{"compound": "tetragonal Ba2O6PbZr", "space_group": "No. 87", "method": "PBEsol", "highest zone-centre vibration of the computed cell [cm⁻¹]": 719.8, "energy of mixing from BaPbO3 and BaZrO3 in the I4/mcm structure [meV/atom]": -9.560}
{"compound": "monoclinic Cd2P2Sr", "space_group": "No. 12", "method": "PET-MAD-S 1.6 (machine-learned potential)", "highest zone-centre vibration of the computed cell [cm⁻¹]": 279.4}
{"compound": "rhombohedral BiKO3", "space_group": "No. 167", "method": "MACE-MPA-0+D3(BJ) (machine-learned potential)", "highest zone-centre vibration of the computed cell [cm⁻¹]": 654.1}
{"compound": "tetragonal PbSe2Sn", "space_group": "No. 123", "method": "PBE", "highest zone-centre vibration of the computed cell [cm⁻¹]": 89.78}
{"compound": "monoclinic ordered Mg0.5Zn0.5I2", "space_group": "No. 10", "method": "LDA", "highest zone-centre vibration of the computed cell [cm⁻¹]": 267.5}
{"compound": "tetragonal CdHg2Te4Zn", "space_group": "No. 121", "method": "PBE", "highest zone-centre vibration of the computed cell [cm⁻¹]": 158.3, "energy of mixing from HgZnTe2 and HgCdTe2 in the P-4m2 structure [meV/atom]": -1.269}
{"compound": "tetragonal KO3Ta", "space_group": "No. 99", "method": "PBEsol", "highest zone-centre vibration of the computed cell [cm⁻¹]": 919.9}
{"compound": "monoclinic SeTe2", "space_group": "No. 5", "method": "r²SCAN+rVV10", "highest zone-centre vibration of the computed cell [cm⁻¹]": 183.6, "energy of mixing from Te and Se in the P3121 structure [meV/atom]": -18.73}
{"compound": "ScTaPbGe3", "space_group": "C2", "method": "PET-OMAD-S (machine-learned potential)", "highest zone-centre vibration of the computed cell [cm⁻¹]": 263.4}
{"compound": "monoclinic HfN4Ti2Zr3", "space_group": "No. 8", "method": "PET-OMat-S (machine-learned potential)", "highest zone-centre vibration of the computed cell [cm⁻¹]": 552.9, "energy of mixing from Hf3Zr3N4 and Ti3Zr3N4 in the Cm structure [meV/atom]": 14.68}
{"compound": "zinc-blende SnC", "space_group": "F-43m", "method": "PBE", "highest zone-centre vibration of the computed cell [cm⁻¹]": 614.3}
{"compound": "Ba4SeS7", "space_group": "P1", "method": "r2SCAN", "highest zone-centre vibration of the computed cell [cm⁻¹]": 476.7, "energy of mixing from BaSe2 and BaS2 in the C2/c structure [meV/atom]": 5.520}
{"compound": "orthorhombic HfS2Si2Zr", "space_group": "No. 74", "method": "r2SCAN", "highest zone-centre vibration of the computed cell [cm⁻¹]": 408.5, "energy of mixing from ZrSiS and HfSiS in the P4/nmm structure [meV/atom]": 0.864}
{"compound": "Ga6SSe3Te2", "system": "nanosheet", "method": "PBEsol", "highest zone-centre vibration of the computed cell [cm⁻¹]": 331.0}
{"compound": "GaSb", "method": "LDA", "highest zone-centre vibration of the computed cell [cm⁻¹]": 226.3}
{"compound": "cubic ordered Si0.125Ge0.875", "space_group": "No. 215", "method": "Tersoff (force field)", "highest zone-centre vibration of the computed cell [cm⁻¹]": 411.3, "energy of mixing from Si and Ge in the Fd-3m structure [meV/atom]": 3.595}
{"compound": "orthorhombic BaO6SrZr2", "space_group": "No. 44", "method": "MACE-MPA-0 (machine-learned potential)", "highest zone-centre vibration of the computed cell [cm⁻¹]": 740.9, "energy of mixing from SrZrO3 and BaZrO3 in the Imma structure [meV/atom]": 9.136}
{"compound": "hexagonal BaPbSe6V2", "space_group": "No. 187", "method": "PET-OMat-S (machine-learned potential)", "highest zone-centre vibration of the computed cell [cm⁻¹]": 264.8}
{"compound": "tetragonal ordered AlSb0.5As0.5", "space_group": "No. 115", "method": "PBEsol", "highest zone-centre vibration of the computed cell [cm⁻¹]": 366.0, "energy of mixing from AlAs and AlSb in the F-43m structure [meV/atom]": 33.42}
{"compound": "tetragonal CaO6SnSrTi", "space_group": "No. 82", "method": "PBE", "highest zone-centre vibration of the computed cell [cm⁻¹]": 755.4}
{"compound": "orthorhombic Br5CdClCs2Pb", "space_group": "No. 47", "method": "SevenNet-0 (machine-learned potential)", "highest zone-centre vibration of the computed cell [cm⁻¹]": 159.5}
{"compound": "monoclinic Al4As2PSb", "space_group": "No. 6", "method": "GFN1-xTB (tight binding)", "highest zone-centre vibration of the computed cell [cm⁻¹]": 413.1}
{"compound": "cubic ordered Sc0.75Al0.25N", "space_group": "No. 221", "method": "r2SCAN", "highest zone-centre vibration of the computed cell [cm⁻¹]": 576.8, "energy of mixing from ScN and AlN in the Fm-3m structure [meV/atom]": 138.0}
{"compound": "orthorhombic As4CuNi3Sr2", "space_group": "No. 21", "method": "SevenNet-l3i5 (machine-learned potential)", "highest zone-centre vibration of the computed cell [cm⁻¹]": 191.4, "energy of mixing from SrNi2As2 and SrCu2As2 in the I4/mmm structure [meV/atom]": 6.172}
{"compound": "tetragonal AlC2GaLi2", "space_group": "No. 115", "method": "PBEsol", "highest zone-centre vibration of the computed cell [cm⁻¹]": 650.6, "energy of mixing from LiGaC and LiAlC in the F-43m structure [meV/atom]": 1.491}
{"compound": "Na4ScNbN4", "space_group": "P2/m", "method": "PET-OMat-S (machine-learned potential)", "highest zone-centre vibration of the computed cell [cm⁻¹]": 595.6}
{"compound": "tetragonal B2PSb", "space_group": "No. 115", "method": "PBE+D4", "highest zone-centre vibration of the computed cell [cm⁻¹]": 734.2, "energy of mixing from BP and BSb in the F-43m structure [meV/atom]": 141.8}
{"compound": "orthorhombic C6Cr4NbTa", "space_group": "No. 47", "method": "PET-OMat-S (machine-learned potential)", "highest zone-centre vibration of the computed cell [cm⁻¹]": 654.8}
{"compound": "monoclinic LiN4Na3NbSc", "space_group": "No. 6", "method": "PET-OMat-S (machine-learned potential)", "highest zone-centre vibration of the computed cell [cm⁻¹]": 603.3}
{"compound": "SbAs3", "space_group": "R3m", "method": "PET-OMat-S (machine-learned potential)", "highest zone-centre vibration of the computed cell [cm⁻¹]": 229.7}
{"compound": "orthorhombic Ca3F8Mg", "space_group": "No. 71", "method": "PBE", "highest zone-centre vibration of the computed cell [cm⁻¹]": 445.4, "energy of mixing from MgF2 and CaF2 in the P42/mnm structure [meV/atom]": 21.41}
{"compound": "monoclinic GeHfN8SiSn3", "space_group": "No. 6", "method": "PET-OMat-S (machine-learned potential)", "highest zone-centre vibration of the computed cell [cm⁻¹]": 906.4}